First-principles data

Q: What does r²SCAN with semicore states give for an O atom (bonded to 1 Ga and 3 Zn at 1.84 to 2.17 Å) in amorphous InGaZnO4 (cooled at 270 K/ps) (defect-free, quenched sample 7) (remark: such values missed their lab check; a learned potential made the glass)?
A: The ¹⁷O quadrupole coupling constant (C_Q) is -3.62 MHz.